When a neutral cobalt-site vacancy (7-fold site) in Co5Ta4Sb5 [I-4, tetragonal] (calculated in a cell of 28 atoms) is calculated with PBEsol, the calculated widest band gap in the vicinity of the Fermi level is 0.774 eV and the calculated E_LUMO − E_HOMO is 0.000 eV. When Al6Ni3Cu [Amm2, orthorhombic] is calculated with OFR2, the V/N is 12.6 A^3/atom.